| compound | system | method | remark | result |
|---|---|---|---|---|
| the reaction chd* → cyclo[CH2CHCHCHCHCH]* + H* on Ru(0001) precovered with 1.3 cod per nm² | 1.59 nm² cell, chd: 1,3-cyclohexadiene, cod: 1,5-cyclooctadiene | harmonic transition-state theory on RPBE//rev-vdW-DF2 | any barrier to entering the layer is left out; may be too fast, as any rise to the separated fragments isn't counted | log10 of the unblocked reaction probability per gas-surface encounter at 300 °C (no blocking by the layer) -2.9 |
| dissociation of adsorbed N2H4 into 2 adsorbed NH2 on Mo(321) at a F precoverage of 10.8 nm⁻² | 1.11 nm² cell | harmonic transition-state theory on optB88-vdW//rev-vdW-DF2 | the same calculation in rev-vdW-DF2 missed its lab check on clean surfaces' barriers; any barrier to entering the layer is left out | log10 of the unblocked reaction probability per gas-surface encounter at 300 °C (no blocking by the layer) 0.0 |
| the reaction Ir(MeCp)(cod)* → Ir(cod)* + (MeCp)* on Ir(211) precovered with 5.5 H per nm² | 1.82 nm² cell, cod: 1,5-cyclooctadiene | harmonic transition-state theory on r²SCAN+rVV10//rev-vdW-DF2 | the same calculation in rev-vdW-DF2 missed its lab check on clean surfaces' barriers; any barrier to entering the layer is left out; may be too fast, as any rise to the separated fragments isn't counted | log10 of the unblocked reaction probability per gas-surface encounter at 300 °C (no blocking by the layer) 0.0 |
| Cu(acac)2* → Cu(acac)* + acac* on C2H5-modified Al-terminated θ-CuAl2(001) (C2H5 coverage 5.5 nm⁻²) | 1.83 nm² cell, acac: acetylacetonate | harmonic transition-state theory on optB88-vdW//rev-vdW-DF2 | the same calculation in rev-vdW-DF2 missed its lab check on clean surfaces' barriers; the surface itself rearranges; the layer rearranges into a higher form than its reference, and a lower one may exist; any barrier to entering the layer is left out; may be too fast, as any rise to the separated fragments isn't counted | log10 of the unblocked reaction probability per gas-surface encounter at 300 °C (no blocking by the layer) -0.2 |
| Si2H6* → SiH3SiH2* + H* on Ni/Si-terminated NiSi(111) with 1.3 iPr-amd per nm² | 1.54 nm² cell, iPr-amd: N,N'-diisopropylacetamidinate | harmonic transition-state theory on rev-vdW-DF2 | this method missed its lab check on clean surfaces' barriers; the layer rearranges into a higher form than its reference, and a lower one may exist; the barrier may be far too high, as the top wasn't joined to the reactant; any barrier to entering the layer is left out; no saddle, as the path falls straight to the products | log10 of the unblocked reaction probability per gas-surface encounter at 300 °C (no blocking by the layer) -1.4 |
| reaction Co(acac)2* → Co(CH3C(O)CHC(CH2)O)(acac)* + H* on Co/Si-terminated CoSi(100) precovered with 5.1 CH3 per nm² | 1.56 nm² cell, acac: acetylacetonate | harmonic transition-state theory on rev-vdW-DF2 | this method missed its lab check on clean surfaces' barriers; any barrier to entering the layer is left out; may be too fast, as any rise to the separated fragments isn't counted | log10 of the unblocked reaction probability per gas-surface encounter at 300 °C (no blocking by the layer) -9.5 |
| bond scission in AlI3* yielding AlI2* + I* on Al-terminated Al3Ti(110) after adsorption of an additional 17.1 Al atoms nm⁻² | 1.4 nm² cell | harmonic transition-state theory on optB88-vdW//rev-vdW-DF2 | the same calculation in rev-vdW-DF2 missed its lab check on clean surfaces' barriers; may be too fast, as any rise to the separated fragments isn't counted | common logarithm of the reaction probability per molecule striking the surface from the gas at 300 °C 0.0 |
| N2H4(a) → NH2NH(a) + H(a) on the Rh(111) surface with a preadsorbed fluorine density of 11.9 atoms/nm² | 1.01 nm² cell | harmonic transition-state theory on optB88-vdW//rev-vdW-DF2 | the same calculation in rev-vdW-DF2 missed its lab check on clean surfaces' barriers; a lower path, on which other bonds change too, may exist; any barrier to entering the layer is left out | log10 of the unblocked reaction probability per gas-surface encounter at 300 °C (no blocking by the layer) 0.0 |
| SiH3CH3* → CH3* + SiH3* on F-precovered, Si-terminated TaSi2(10-12) (15.7 F/nm²) | 1.53 nm² cell | harmonic transition-state theory on r²SCAN+rVV10//rev-vdW-DF2 | the same calculation in rev-vdW-DF2 missed its lab check on clean surfaces' barriers; the layer has a lower arrangement that the search missed; the barrier may be too high, as the path starts above the reactants' lowest state; the surface itself rearranges; counts from the reactant's rearranged layer; the top may be too high, as its layer is in a higher form than the reactant's; the search may have missed a lower arrangement of the layer; may include a further rebuilding of the surface | log10 of the unblocked reaction probability per gas-surface encounter at 300 °C (no blocking by the layer) -15.3 |
| dissociation of adsorbed AlCl3 into adsorbed AlCl2 and Cl on CO-precovered Al/Ni-terminated NiAl(110) (8.5 CO/nm²) | 0.94 nm² cell | harmonic transition-state theory on optB88-vdW//rev-vdW-DF2 | the same calculation in rev-vdW-DF2 missed its lab check on clean surfaces' barriers; the barrier may be too high, as the path starts above the reactants' lowest state; the saddle has no imaginary mode on a rigid slab; any barrier to entering the layer is left out; may be too fast, as any rise to the separated fragments isn't counted | log10 of the unblocked reaction probability per gas-surface encounter at 300 °C (no blocking by the layer) -2.6 |
| SiH2I2* → SiHI2* + H* over Ni-terminated δ-phase Ni2Si(100) (setting b < a < c) carrying 22.9 Ni atoms nm⁻² | 1.05 nm² cell | harmonic transition-state theory on rev-vdW-DF2 | this method missed its lab check on clean surfaces' barriers; the saddle is mainly another motion than the bond's breaking; further bonds break past the saddle | common logarithm of the reaction probability per molecule striking the surface from the gas at 300 °C 0.0 |
| HI* to H* + I* step over Si-terminated tetragonal MoSi2(112) pre-covered by I at 6.5 per nm² | 1.24 nm² cell | harmonic transition-state theory on RPBE//rev-vdW-DF2 | the layer has a lower arrangement that the search missed; the surface itself rearranges | log10 of the unblocked reaction probability per gas-surface encounter at 300 °C (no blocking by the layer) -11.4 |